Simulation summary

DFT-r2SCAN predicts that ScPd$_{2}$Ga$_{3}$ in P6/mmm, No. 191 (remark: metallic, and in good metals electrons carry most of the heat) has a bulk over shear modulus of 2.15, a longitudinal sound speed of 5.17 km/s, a transverse sound speed of 2.77 km/s, a mean sound speed of 3.09 km/s, a Debye temperature of 362 K and a minimum lattice thermal conductivity of 0.92 W/(m K).
DFT-r2SCAN gives Ba2Pt4ZnIn3 in P-4m2 a colour CIELAB (L*) of 79, a colour CIELAB (a*) of 4, a colour CIELAB (b*) of 10 and a colour CIELAB (C*) of 10.
r2SCAN+rVV10 shifted to the HSE06 gap predicts that BaSnSiSe$_{4}$ in P2$_{1}$/m, No. 11 has a calculated onset above band gap of 0.23 eV, an onset of direct absorption at 10 per μm of 2.95 eV, a direct absorption at 589 nm of 0.00 per μm and an efficiency of an ideal solar cell 0.5 μm thick by direct absorption of 7.8 %.
DFT-r2SCAN gives Ca3NiP4 in Immm a mean Bader charge (Ca) of 1.42 e, a mean Bader charge (Ni) of 0.06 e and a mean Bader charge (P) of -1.08 e.
r2SCAN+rVV10 predicts that BaCuBi in P-6m2, No. 187 has an electrons per atom (filled shells, Ba 5p) of 6.0, a band centre from the Fermi level (filled shells, Ba 5p) of -14.27 eV, an electrons per atom (filled shells, Cu 3d) of 9.9, a band centre from the Fermi level (filled shells, Cu 3d) of -3.08 eV, an electrons per atom (filled shells, Bi 6s) of 1.8 and a band centre from the Fermi level (filled shells, Bi 6s) of -11.06 eV.
DFT-r2SCAN gives Au2In in Cmc21 an interband ε2 (3 eV) of 6.3 and an interband ε2 (5 eV) of 4.0.
DFT-r2SCAN predicts that ScAuGa$_{2}$ in Cmcm, No. 63 has a nearest neighbours (Ga–Ga) of 2.49 Å, a nearest neighbours (Au–Ga) of 2.62 Å and a nearest neighbours (Sc–Au) of 2.90 Å.
DFT-r2SCAN gives Li$_{3}$Ni$_{4}$Ge$_{4}$ in I-43m, No. 217 a nearest neighbours (Ni–Ge) of 2.20 Å and a nearest neighbours (Li–Ge) of 2.89 Å.